SrNi(SO4)2 (R-3), at 300 K; r²SCAN+U; lattice thermal conductivity within one 100 nm grain (a) 2.4 W/(m K); lattice thermal conductivity within one 100 nm grain (b) 2.4 W/(m K); lattice thermal conductivity within one 100 nm grain (c) 1.5 W/(m K)
K2SrCeSe4 (P2/m), T = 600 K; r²SCAN+rVV10; lattice thermal conductivity within one 100 nm grain (a) 1.5 W/(m K); lattice thermal conductivity within one 100 nm grain (b) 1.9 W/(m K); lattice thermal conductivity within one 100 nm grain (c) 0.88 W/(m K)
orthorhombic perovskite NaOsO3, T = 300 K; DFT (r2SCAN); lattice thermal conductivity within one 100 nm grain (a) 7.0 W/(m K); lattice thermal conductivity within one 100 nm grain (b) 6.8 W/(m K); lattice thermal conductivity within one 100 nm grain (c) 6.9 W/(m K)
SrEr2S4 (Pnma), T = 600 K; DFT (r2SCAN); lattice thermal conductivity within one 100 nm grain (a) 0.72 W/(m K); lattice thermal conductivity within one 100 nm grain (b) 1.6 W/(m K); lattice thermal conductivity within one 100 nm grain (c) 0.92 W/(m K)
MgZn3(CO3)4 (R-3), T = 300 K; DFT (r2SCAN); lattice thermal conductivity within one 100 nm grain (a) 3.9 W/(m K); lattice thermal conductivity within one 100 nm grain (b) 3.9 W/(m K); lattice thermal conductivity within one 100 nm grain (c) 3.4 W/(m K)
Ba3MnRu2O9 (P-3m1), T = 600 K; r²SCAN+U; lattice thermal conductivity within one 100 nm grain (a) 2.2 W/(m K); lattice thermal conductivity within one 100 nm grain (b) 2.2 W/(m K); lattice thermal conductivity within one 100 nm grain (c) 2.0 W/(m K)
AgAlCl5 (C2/c), at 300 K; r²SCAN+rVV10; lattice thermal conductivity within one 100 nm grain (a) 0.41 W/(m K); lattice thermal conductivity within one 100 nm grain (b) 0.43 W/(m K); lattice thermal conductivity within one 100 nm grain (c) 0.81 W/(m K)
In2SnSe (I-42d), at 300 K; r²SCAN+rVV10; lattice thermal conductivity within one 100 nm grain (a) 2.1 W/(m K); lattice thermal conductivity within one 100 nm grain (b) 2.1 W/(m K); lattice thermal conductivity within one 100 nm grain (c) 1.9 W/(m K)
Ruddlesden-Popper SrSm2Al2O7, T = 600 K; DFT (r2SCAN); lattice thermal conductivity within one 100 nm grain (a) 3.8 W/(m K); lattice thermal conductivity within one 100 nm grain (b) 3.8 W/(m K); lattice thermal conductivity within one 100 nm grain (c) 2.7 W/(m K)
aluminum phosphite (Al2(HPO3)3) (P6_3/m), T = 300 K; DFT (r2SCAN); lattice thermal conductivity within one 100 nm grain (a) 1.8 W/(m K); lattice thermal conductivity within one 100 nm grain (b) 1.8 W/(m K); lattice thermal conductivity within one 100 nm grain (c) 8.5 W/(m K)
CuHg2BS4 (I-4), at 300 K; DFT (r2SCAN); lattice thermal conductivity within one 100 nm grain (a) 0.72 W/(m K); lattice thermal conductivity within one 100 nm grain (b) 0.72 W/(m K); lattice thermal conductivity within one 100 nm grain (c) 0.45 W/(m K)
Ba2Lu2O5 (Ima2), T = 300 K; DFT (r2SCAN); lattice thermal conductivity within one 100 nm grain (a) 1.6 W/(m K); lattice thermal conductivity within one 100 nm grain (b) 1.8 W/(m K); lattice thermal conductivity within one 100 nm grain (c) 1.8 W/(m K)
SrWON2 (Pca2_1), T = 600 K; DFT (r2SCAN); lattice thermal conductivity within one 100 nm grain (a) 3.2 W/(m K); lattice thermal conductivity within one 100 nm grain (b) 3.0 W/(m K); lattice thermal conductivity within one 100 nm grain (c) 2.6 W/(m K)
ZrOTe (P4/nmm), T = 300 K; r²SCAN+rVV10; lattice thermal conductivity within one 100 nm grain (a) 8.3 W/(m K); lattice thermal conductivity within one 100 nm grain (b) 8.3 W/(m K); lattice thermal conductivity within one 100 nm grain (c) 0.57 W/(m K)
ZnCoF4 (P2_1/c), T = 300 K; r²SCAN+U; lattice thermal conductivity within one 100 nm grain (a) 6.0 W/(m K); lattice thermal conductivity within one 100 nm grain (b) 5.3 W/(m K); lattice thermal conductivity within one 100 nm grain (c) 6.3 W/(m K)
brownmillerite Ca2FeGaO5, T = 300 K; r²SCAN+U; lattice thermal conductivity within one 100 nm grain (a) 2.6 W/(m K); lattice thermal conductivity within one 100 nm grain (b) 2.7 W/(m K); lattice thermal conductivity within one 100 nm grain (c) 2.8 W/(m K)